At the DFT-r2SCAN level, triclinic Ag<sub>2</sub>Hg<sub>2</sub>SiSe<sub>3</sub>S<sub>2</sub> (#1) shows a density of 6.26 g/cm³ and a cohesive energy of 2.82 eV/atom.
At the DFT-r2SCAN level, NaBeN (Cmce) shows a density of 2.36 g/cm³, an energy above competing phases of -46 meV/atom and a cohesive energy of 3.97 eV/atom.
According to DFT-r2SCAN, tetragonal Ta<sub>6</sub>Os (#139) has a density of 17.44 g/cm³, a cohesive energy of 8.16 eV/atom and a states at Fermi level of 0.795 per eV per atom.
According to DFT-r2SCAN, YSc2CdN (P4/mmm) has a density of 5.25 g/cm³, a cohesive energy of 4.66 eV/atom and a states at Fermi level of 0.386 per eV per atom.